{"compound": "ScNi4Si(100) surface", "space_group": "Cccm", "system": "NM calculation", "method": "DFT (r2SCAN)", "surface formation energy [J/m²]": 2.1}
{"compound": "K2AgSbS3(201) surface", "space_group": "P213", "method": "r2SCAN+rVV10", "remark": "perhaps lowered by a distortion", "surface formation energy [J/m²]": 0.4}
{"compound": "TiNb2Co2NiSi3(010) surface", "space_group": "Pnma", "system": "NM calculation", "method": "DFT (r2SCAN)", "surface formation energy [J/m²]": 2.9}
{"compound": "LaBiO4", "space_group": "P2/c", "system": "(010) surface", "method": "DFT (r2SCAN)", "surface formation energy [J/m²]": 0.8}
{"compound": "Zr7C4N2S2(0001) surface", "space_group": "P-3m1", "method": "DFT (r2SCAN)", "surface formation energy [J/m²]": 0.1}
{"compound": "Fe2Co4Pt9Al(112) surface", "space_group": "P4/mmm", "method": "DFT (r2SCAN)", "surface formation energy [J/m²]": 2.1}
{"compound": "HfO2", "space_group": "Pbcn", "system": "(010) surface", "method": "DFT (r2SCAN)", "surface formation energy [J/m²]": 1.5}
{"compound": "Mn3Co4Al", "space_group": "I4/mmm", "system": "(116) surface", "method": "DFT (r2SCAN)", "surface formation energy [J/m²]": 2.4}
{"compound": "SrZr(PO4)2", "space_group": "P-1", "system": "(001) surface", "method": "DFT (r2SCAN)", "surface formation energy [J/m²]": 0.6}
{"compound": "Ta3Ga2Si4(131) surface", "space_group": "Fddd", "method": "DFT (r2SCAN)", "surface formation energy [J/m²]": 1.8}
{"compound": "V2Ga5(401) surface", "space_group": "P4/mbm", "method": "r2SCAN+rVV10", "surface formation energy [J/m²]": 1.8}
{"compound": "Ba3Pd2(0001) surface", "space_group": "P63/mmc", "method": "DFT-PBEsol", "surface formation energy [J/m²]": 0.3}